With r²SCAN, we obtain for the O(N)–C(N) pair in hexagonal BN (at the measured lattice, charge 0) (remark: such values missed their lab check, which had only other elements) an initial-state shift in B 1s core-electron binding energy (ΔCEBE) from its perfect-crystal value, for a single atom 0.8 Å from the defect center of -0.32 eV, an initial-state B 1s core-level binding-energy shift relative to the perfect crystal (single atom 1.9 Å from the defect center, lower value of the 2 inequivalent sites at that distance) of -1.35 eV, an initial-state B 1s core-level binding energy shift relative to the pristine crystal for an atom 1.9 Å from the defect center (higher value of 2 inequivalent site types at that distance) of 1.43 eV, an initial-state shift in B 1s core-electron binding energy (ΔCEBE) from its perfect-crystal value, for a single atom 2.6 Å from the defect center of 1.50 eV, an initial-state shift in B 1s core-electron binding energy (ΔCEBE) from its perfect-crystal value, for a single atom 2.7 Å from the defect center of -1.48 eV and an initial-state shift in B 1s core-electron binding energy (ΔCEBE) from its perfect-crystal value, for a single atom 4.0 Å from the defect center of 0.45 eV.